DFT results

| compound | theory | remark | harmonic Gibbs free energy of adsorption at 10 Pa and 200 °C [eV] | harmonic Gibbs free energy of adsorption at 10 Pa and 300 °C [eV] | harmonic Gibbs free energy of adsorption at 10 Pa and 400 °C [eV] |
|---|---|---|---|---|---|
| CH3CH2CHCH2 adsorbed on Rh(211) | RPBE//rev-vdW-DF2 | the same calculation in rev-vdW-DF2 missed its lab check on binding energies | 0.60 | 0.87 | 1.14 |
| AlH2Br adsorbed on the Mo(110) surface | RPBE//rev-vdW-DF2 | the same calculation in rev-vdW-DF2 missed its lab check on binding energies; some starts fell apart, so it may be short-lived | -1.31 | -1.05 | -0.80 |
| NbF3 adsorbed on the (10-12) facet of NbSi2 with Si as the terminating layer | r2SCAN+rVV10//rev-vdW-DF2 | the same calculation in rev-vdW-DF2 missed its lab check on binding energies; the surface itself rearranges; some starts fell apart, so it may be short-lived | -2.18 | -1.88 | -1.58 |
| PH3 adsorbed on Co(0001) | rev-vdW-DF2 | this method missed its lab check on binding energies; some starts fell apart, so it may be short-lived | -0.19 | 0.03 | 0.24 |